Calculated properties

DFT-HSE06 predicts that TiZrTa2Si2 (space group I4mm) has an E_form of -0.69 eV/atom.
DFT-r2SCAN gives Ca2CdTe2S (space group Immm) a computed band gap Eg of 1.20 eV.
DFT-PBEsol predicts that PtCo3Al4 (space group P4/mmm) has an E_form of -0.69 eV/atom.
DFT-r2SCAN predicts that CdIn2S4 (space group I-42m) (+3% shear strain between [001] and [100]) has a mean nearest-neighbour distance of 2.490 Å, a minimum distance from In to its nearest neighbors of 2.481 Å and a longest In–X distance (X = first-shell neighbor) of 2.484 Å.
DFT-r2SCAN gives IrSbP (space group P21/c) (+3% biaxial strain in the (001) plane, other dimensions held) a mean nearest-neighbour distance of 2.463 Å, a minimum distance from P to its nearest neighbors of 2.383 Å and a longest P–X distance (X = first-shell neighbor) of 2.622 Å.
DFT-r2SCAN predicts that ZnHgSe2 (space group P3m1) has a ρ of 6.764 g/cm³, a mean nearest-neighbour distance of 2.529 Å, a lattice parameter a of 4.163 Å, a c-axis lattice parameter of 13.87 Å and a mean distance d_avg of the 4 nearest atoms from the Zn site of 2.501 Å.
DFT-PBEsol gives K2SnHfSe4 (space group P2/m) (+3.38% shear strain between [100] and [010]) (remark: without LO-TO splitting) a highest optical phonon frequency at Γ of 181 cm-1.
PET-OMAD-S (machine-learned potential) gives Mg2STe (space group P3m1) (at 2 GPa) a mean atomic volume of 26.3 Å^3/atom.
DFT-r2SCAN gives AgY2AsTe2 (space group I-4m2) a hole effective mass (harmonic mean over directions) of 0.693 m0.
SG4 predicts that Sr3AsBr3 (space group Pm-3m) (at the lattice parameters of Sr3SbBr3) (remark: without LO-TO splitting) has a highest optical phonon frequency at Γ of 125 cm-1.
DFT-HSE06 gives Y4Se3STe2 (space group C2) a computed lowest direct band-gap energy E_dir of 2.544 eV.
HISS gives the Pd-Pt-Ag compound PdPt5Ag2 (space group Immm) (-1.6% [001] uniaxial strain) a mean atomic volume of 15.4 Å^3/atom.